First-principles data

Ru₇C (ruthenium carbide) [R3̄m], compare: elements; BEEF-vdW; DFT formation energy E_form (BEEF-vdW) 0.098 eV atom⁻¹; BEEF-vdW ensemble standard deviation of the formation energy 0.020 eV atom⁻¹
La5 O1 Pb1 Si2 [I4/mcm], compare: elements; BEEF-vdW; DFT formation energy E_form (BEEF-vdW) -1.168 eV atom⁻¹; BEEF-vdW ensemble standard deviation of the formation energy 0.101 eV atom⁻¹
LiRh2Al [Fm-3m], compare: mixture; BEEF-vdW; DFT formation energy E_form (BEEF-vdW) -0.675 eV atom⁻¹; BEEF-vdW ensemble standard deviation of the formation energy 0.119 eV atom⁻¹; ensemble error estimate for the energy with respect to the mixture of competing phases 27 meV per atom; proportion of ensemble members predicting it to be more stable than the competing-phase mixture 30 %
PdB₃ (palladium boride) [P1̄], compare: mixture; BEEF-vdW; DFT formation energy E_form (BEEF-vdW) -0.037 eV atom⁻¹; BEEF-vdW ensemble standard deviation of the formation energy 0.027 eV atom⁻¹; ensemble error estimate for the energy with respect to the mixture of competing phases 9 meV per atom; proportion of ensemble members predicting it to be more stable than the competing-phase mixture 0.00 %
ZrNiAg₂ intermetallic [Cmcm], compare: mixture; BEEF-vdW; DFT formation energy E_form (BEEF-vdW) -0.215 eV atom⁻¹; BEEF-vdW ensemble standard deviation of the formation energy 0.045 eV atom⁻¹; ensemble error estimate for the energy with respect to the mixture of competing phases 20 meV per atom; proportion of ensemble members predicting it to be more stable than the competing-phase mixture 18 %
N2 O3 Ti4 [Immm], compare: mixture; BEEF-vdW; DFT formation energy E_form (BEEF-vdW) -2.328 eV atom⁻¹; BEEF-vdW ensemble standard deviation of the formation energy 0.235 eV atom⁻¹; ensemble error estimate for the energy with respect to the mixture of competing phases 18 meV per atom; proportion of ensemble members predicting it to be more stable than the competing-phase mixture 44 %